Calculated properties

- MgZn2N2 (P-3m1): r²SCAN bandgap temperature coefficient dE_g/dT at 300 K -0.47 meV/K, zero-point motion correction to the bandgap -199 meV, band gap renormalization at 300 K -279 meV, ΔEg (0 K → 300 K) -80 meV, average high-frequency dielectric constant ε∞ 7.20